CaO4 (calcium oxide) (No. 10) / r2SCAN+D3(BJ) (remark: without LO-TO splitting) / highest zone-center phonon 1443 cm⁻¹